{"compound": "gaseous Fe(CO)3(N2)⁺", "system": "quartet, cation of: tricarbonyl(dinitrogen)iron", "method": "B2GP-PLYP-D3(BJ)//ωB97X-D3(BJ)", "remark": "a ground state's spin is unsure", "electronic energy of the doublet relative to the quartet [eV]": -0.03}
{"compound": "gaseous HfCp2⁻", "system": "quartet, anion of: bis(cyclopentadienyl)hafnium", "method": "PBE0-D3(BJ)//ωB97X-D3(BJ)", "remark": "more diffuse functions might bind the anion more", "electronic energy of the doublet relative to the quartet [eV]": 0.24}